RPBE gives diffusion of the pair of substitutional B and a vacancy on Si sites along the (113) twin boundary in C54 TiSi2 (axes ordered a < b < c) (remark: not checked against measurements) a segregation energy relative to the same defect in bulk TiSi2 (negative = favourable) of -2.69 eV.